{"compound": "Lu2TeS", "space_group": "R3m", "method": "LDA", "average vF [10⁵ m/s]": 3.258}
{"compound": "CaCu2Sn", "space_group": "R-3m", "method": "HSE", "remark": "doubtful", "average vF [10⁵ m/s]": 9.560}
{"compound": "Si2GeGa", "space_group": "Cm", "method": "LDA", "remark": "doubtful", "average vF [10⁵ m/s]": 8.545}
{"compound": "V2CuSi", "space_group": "P4/mmm", "system": "cell parameters taken from V2CuAl", "method": "AM05", "remark": "doubtful", "average vF [10⁵ m/s]": 3.665}
{"compound": "Sc2RuPd", "space_group": "P4/mmm", "method": "r2SCAN+SOC", "average vF [10⁵ m/s]": 5.388}
{"compound": "Ir2ZnSi", "space_group": "P4/mmm", "method": "r2SCAN-L", "remark": "doubtful", "average vF [10⁵ m/s]": 6.175}
{"compound": "Sc2AuIn", "space_group": "P4/mmm", "system": "at a pressure of 2 GPa", "method": "GGA-PBEsol", "remark": "doubtful", "average vF [10⁵ m/s]": 3.211}